Computed values

With r2SCAN+rVV10, we obtain for Sn3(SO4)2(SeO4)4 (space group P-1) a shear modulus G of 28 GPa and an E of 67 GPa.
Calculations on Al2Au2Th (space group P4/nmm) with r2SCAN yield a shear modulus G of 54 GPa and an E of 143 GPa.
With r2SCAN, we obtain for Al8Co2ZrHfSb4 (space group I4/mmm) a shear modulus G of 52 GPa and an E of 130 GPa.
With r2SCAN, we obtain for W6Ga2N9 (space group P-62m) a shear modulus G of 88 GPa and an E of 227 GPa.
With r2SCAN, we obtain for Li2WO4 (space group I-4) a shear modulus G of 23 GPa and an E of 57 GPa.
Calculations on LaNiSn2 (space group Cmcm) with r2SCAN yield a shear modulus G of 39 GPa and an E of 101 GPa.
Calculations on Ir8ZnGa5As (space group P4mm) with r2SCAN yield a shear modulus G of 90 GPa and an E of 240 GPa.
Calculations on Mo3Hf13N16 (space group Cmmm) with r2SCAN yield a shear modulus G of 148 GPa and an E of 369 GPa.
With r2SCAN+U, we obtain for divanadium pentoxide (space group P-4m2) a shear modulus G of 40 GPa and an E of 101 GPa.
Calculations on Sr5CsN10 (space group P4/mmm) with PBEsol yield a shear modulus G of 21 GPa and an E of 55 GPa.
With r2SCAN+rVV10, we obtain for Zn2CdI5 (space group C2/m) a shear modulus G of 8 GPa and an E of 21 GPa.
With r2SCAN, we obtain for danburite (CaSi2B2O8) a shear modulus G of 69 GPa and an E of 171 GPa. In experiments on it, the shear modulus is 64.2 GPa (danburite, single crystal, 298 K, isotropic aggregate value).